1. trigonal NaSc(SO4)2 [#143]: r2SCAN+rVV10 density 2.47 g/cm³, cohesive energy 5.03 eV/atom
2. HgInGaSe2 [Pmn21]: r2SCAN+rVV10 density 6.39 g/cm³, energy above competing phases 59 meV/atom, cohesive energy 2.84 eV/atom
3. tetragonal MgAs2O4 [#135]: r2SCAN density 4.04 g/cm³, energy above competing phases -29 meV/atom, cohesive energy 4.51 eV/atom
4. tetragonal LiPtCu2 [#123]: PBEsol density 11.18 g/cm³, states at Fermi level 0.36 per eV per atom
5. BrCl [P3121]: r2SCAN+D4 density 3.15 g/cm³, energy above competing phases 22 meV/atom
6. orthorhombic SrAc2Te3S3 [#59]: r2SCAN+rVV10 density 6.53 g/cm³, cohesive energy 4.83 eV/atom, states at Fermi level 0.146 per eV per atom
7. rhombohedral Mg2PBr [#166]: r2SCAN density 2.85 g/cm³, energy above competing phases 48 meV/atom, cohesive energy 3.15 eV/atom
8. rhombohedral Ag2PtBr6 [#148]: r2SCAN+rVV10 density 6.31 g/cm³, energy above competing phases -41 meV/atom, cohesive energy 2.78 eV/atom
9. SrGa2As2O7 [R32]: r2SCAN density 4.18 g/cm³, energy above competing phases 10 meV/atom, cohesive energy 4.77 eV/atom
10. orthorhombic Au2O3 [#43]: r2SCAN+rVV10 density 11.32 g/cm³, energy above competing phases -63 meV/atom, cohesive energy 3.41 eV/atom; vs expt.: density = 10.61 g/cm³
11. LiPd3H2 [Pmm2]: r2SCAN density 8.68 g/cm³, cohesive energy 3.34 eV/atom, states at Fermi level 0.251 per eV per atom
12. orthorhombic IrPtB [#70]: r2SCAN density 17.04 g/cm³, cohesive energy 6.39 eV/atom, states at Fermi level 0.46 per eV per atom
13. hexagonal ScN6 [#176]: r2SCAN density 2.10 g/cm³, energy above competing phases 508 meV/atom, cohesive energy 4.81 eV/atom, states at Fermi level 0.49 per eV per atom
14. orthorhombic LiAgI2 [#33]: r2SCAN+rVV10 density 4.61 g/cm³, cohesive energy 2.73 eV/atom
15. cubic K3SbS4 [#217]: r2SCAN+rVV10 density 2.72 g/cm³, energy above competing phases 6 meV/atom, cohesive energy 3.31 eV/atom
16. monoclinic RbBS4 [#15]: r2SCAN+rVV10 density 2.52 g/cm³, energy above competing phases 33 meV/atom, cohesive energy 3.92 eV/atom